rock-salt NaBr (Fm-3m), (001) surface, 14.8 Å film
functional: HSE06@PBE
VBM depth below vacuum: 7.19 eV

hexagonal indium nitride, (10-10) face, 6.1 Å film
functional: HSEsol
VBM depth below vacuum: 5.82 eV

NaKCl2 (R-3m), (11-20) surface, 6.4 Å film
functional: DFT (PBE)
VBM depth below vacuum: 5.81 eV

O6Sr2TiZr (I4/m), (100) face, 11.1 Å film
functional: DFT-LDA
VBM depth below vacuum: 6.48 eV

GeSi2 (P3m1), (11-20) face, 7.8 Å film, hydrogen-capped
functional: r²SCAN+rVV10
VBM depth below vacuum: 4.76 eV

As3Ga2In (Cmc2_1), (010) face, 10.6 Å film
functional: HSE06@PBE
VBM depth below vacuum: 5.22 eV

CaF2 (Pnma), (010) surface, 7.3 Å film
functional: HSE06@PBE
VBM depth below vacuum: 9.79 eV
experiment: CaF2 (Fm-3m): ionisation energy = 11.96 eV (printed as work function, Fermi energy plus half the gap)

InN5Sc2Y2 (I4mm), (110) face, 9.4 Å film
functional: DFT (PBEsol)
VBM depth below vacuum: 3.47 eV

beta-silicon carbide, (110) face, 9.2 Å film, hydrogen-capped
functional: PBE0@PBE
VBM depth below vacuum: 6.08 eV

ε-gallium telluride, 2D form, 1 layer
functional: vdW-DF2
VBM depth below vacuum: 5.47 eV
experiment: GaTe (C2/m): ionisation energy = 4.95 eV

CLi (Immm), (010) face, 21.7 Å film
functional: PBE+D3(BJ)
VBM depth below vacuum: 6.21 eV

ferroelectric lithium niobate (R3c), (11-20) face, 5.1 Å film
functional: r2SCAN meta-GGA
VBM depth below vacuum: 6.61 eV